Simulation summary

formula, symmetry, theory, result
Li2PdZnO4, P2/m, DFT (PBEsol), mean distance from Li to its 6 nearest neighbours 2.150 Å
Sb4Te3SeBr4, P3m1, rVV10, energy of formation -0.52 eV/atom